crystal; system; theory; remark; quadrupole coupling C_Q of ¹⁷O [MHz]
amorphous form of InGaZnO4; "O atom (bonded to 1 Ga and 2 Zn; 3.84 Å from the defect) at an O vacancy holding two H (charge +2; as one H on metal and a hydroxyl; the missing O was bonded to 2 In and 1 Zn; nearest metals In at 2.0 Å, In at 2.3 Å, Zn at 2.7 Å, Ga at 3.4 Å and Ga at 3.6 Å)"; LAK on r²SCAN geometries; "such values missed their lab check; a learned potential made the glass; the structure isn't a minimum in HSE06"; 4.30